First-principles data

r2SCAN+rVV10 gives a substitutional Re impurity at the Fe site (Re(Fe)) in L12 Ni3Fe (1 in 8) a near-Fermi-level density of states (DOS, window half-width ≈ 0.4 eV) of 0.668 states/eV per atom, a spin polarization around the Fermi energy of -45.23 %, a cell spin magnetic moment of 38.77 μB and a largest local magnetic moment (spin contribution) of 3.273 μB.

SCAN+rVV10 gives the (100) surface of SrSnS2F [P4/nmm] (3.9 Å film) a work function φ of 5.1 eV.

hybrid DFT (HSE06) predicts that a neutral In interstitial (In(i)) in Ag9In2Ga [P4/mmm] (24-atom cell) (remark: doubtful) has a near-Fermi-level density of states (DOS, window half-width ≈ 0.4 eV) of 0.229 states/eV per atom.

PET-MAD-S 1.6 (machine-learned potential) gives Ti4In [Immm] a Voigt–Reuss–Hill shear modulus of 44.52 GPa, an aggregate Young's modulus Y (VRH) of 115.1 GPa, a polycrystalline Poisson's ratio ν (Hill average) of 0.292, a longitudinal sound velocity vl (polycrystalline) of 5.181 km s⁻¹, a transverse sound velocity vt of the polycrystalline aggregate of 2.807 km s⁻¹ and a Debye temperature from elastic constants of 355.8 K.

DFT (r2SCAN) gives CuZn8 [I4/mmm] a mean atomic volume of 14 Å³/atom.

r2SCAN+SOC predicts that a substitutional Zn impurity at the Ge site (Zn(Ge)) (site 2 of 2) in Sr2AuGe3 [Fmmm] (1 in 12) has a near-Fermi-level density of states (DOS, window half-width ≈ 0.4 eV) of 0.292 states/eV per atom.

hybrid DFT (HSE06) gives the (010) CdZnSSe surface [Pm] (14.1 Å film) an ionization potential of 6.4 eV.

DFT-PBEsol gives TaNb3Ti2C6 [C2/m] a near-Fermi-level density of states (DOS, window half-width ≈ 0.4 eV) of 0.328 states/eV per atom.

r2SCAN+D3(BJ) predicts that the (001) NbWMo2C2 surface [P21] (6.1 Å film) (remark: doubtful: it includes the strain energy of another functional's geometry) has a surface energy of 3.7 J/m^2.

HISS gives a substitutional Li impurity at the Pd site (Li(Pd)) in BaPdAg2Ga4 [R-3m] (1 in 4) a near-Fermi-level density of states (DOS, window half-width ≈ 0.4 eV) of 0.307 states/eV per atom.

DFT-PBEsol predicts that Hg substituting for In in Cs2KInCl6 [Fm-3m] (1 in 4) has a substitutional energy of 3.7 eV.

r2SCAN+D3(BJ) gives ZrHf2S6 [P-31m] a mh* (harmonic average over directions) of 0.784 m0, a Voigt–Reuss–Hill shear modulus of 27.06 GPa, an aggregate Young's modulus Y (VRH) of 65.95 GPa, a second-order elastic constant C11 of 151.0 GPa, a second-order elastic constant C12 of 29.12 GPa and a second-order elastic constant C13 of 8.34 GPa.

DFT-PBEsol predicts that NbRhPtCu [I-4m2] (remark: without LO-TO splitting) has an ω_max(Γ) of 208 cm⁻¹.

DFT-PBEsol predicts that the (11-20) surface of Cs4BeP2 [R-3m] (6.0 Å film) has a calculated direct band gap of 0.648 eV.

DFT (r2SCAN) gives a substitutional Zr impurity at the Ti site (Zr(Ti)) (13-fold site) in Ti4In2C [I41/amd] (1 in 16) a substitutional energy of -0.2 eV.

rev-vdW-DF2 predicts that a sheet of Sn2PtS6 [R-3] (1 layer) has an ionization potential of 6.9 eV.

hybrid DFT (HSE06) predicts that a neutral Na-site vacancy (V(Na)) in NaY2AgSe4 [P2/m] (32-atom cell, from the pure elements) (remark: doubtful: it includes the strain energy of another functional's geometry) has an E_f of 3.4 eV.

DFT (r2SCAN) predicts that the (11-20) Rh3NiGa2 surface [P-3m1] (8.4 Å film) has a surface energy of 1.9 J/m^2.

DFT (LDA) gives the (110) IrRhZnSn surface [F-43m] (4.4 Å film) (remark: doubtful) a near-Fermi-level density of states (DOS, window half-width ≈ 0.2 eV) of 0.720 states/eV per atom.

DFT (r2SCAN) predicts that a neutral Au-on-Ag antisite in Au2Ag [Pnma] (24-atom cell) has a near-Fermi-level density of states (DOS, window half-width ≈ 0.4 eV) of 0.250 states/eV per atom.

MACE-MPA-0 (machine-learned potential) gives Co7Ge3 [C2/m] a lowest optical phonon frequency at Γ (imaginary shown as negative) of 68.29 cm⁻¹.

hybrid DFT (HSE06) predicts that a neutral As-site vacancy (V(As)) (9-fold site) in HfZrGe2As2 [P4mm] (24-atom cell, from the pure elements) (remark: doubtful: it includes the strain energy of another functional's geometry) has an E_f of 2.4 eV.

DFT (LDA) gives PdNi2B [Cmcm] (remark: doubtful: it includes the strain energy of another functional's geometry) an E_f of -0.3 eV/atom.

hybrid DFT (HSE06) predicts that the (100) γ-SrRh2As2 surface (6.0 Å film) has a calculated E_gap of 0.0 eV.

hybrid DFT (HSE06) predicts that the (001) ordered Hf0.5Ti0.5S2 surface [P21] (12.2 Å film) has a surface energy of 1.0 J/m^2.

MS0 gives Rh3CoRu3Ti [Pmm2] (remark: doubtful: it includes the strain energy of another functional's geometry) an E_f of -0.1 eV/atom.

hybrid DFT (HSE06) gives a substitutional Fe impurity at the Ni site (Fe(Ni)) (next to 6 Al, 2 Cu and 6 Ni) in Ni6CuAl5 [Immm] (8.33% Fe) (remark: doubtful: the cell isn't fully relaxed) a near-Fermi-level density of states (DOS, window half-width ≈ 0.4 eV) of 0.272 states/eV per atom, a spin polarization around the Fermi energy of -12.46 %, a cell spin magnetic moment of 5.469 μB and a largest local magnetic moment (spin contribution) of 2.603 μB.

DFT-PBEsol gives the (110) L21 TiCo2Sn surface (6.4 Å film) a surface energy of 1.8 J/m^2.

BEEF-vdW gives the (110) LaSc5Zn4 surface [P4/mmm] (9.4 Å film) a near-Fermi-level density of states (DOS, window half-width ≈ 0.2 eV) of 1.327 states/eV per atom.

MACE-MPA-0 (machine-learned potential) predicts that the (010) surface of MgPb2S3 [Immm] (11.5 Å film) has a surface energy of 0.1 J/m^2.

DFT (LDA) gives Ge substituting for Al in InGaAl2P4 [I-42m] (1 in 16) a calculated largest Eg near the Fermi energy of 1.353 eV and a calculated HOMO-LUMO energy gap ΔEHL of 0.000 eV.

r2SCAN+SOC gives Sr2IrAuC [P4/mmm] a near-Fermi-level density of states (DOS, window half-width ≈ 0.4 eV) of 0.336 states/eV per atom.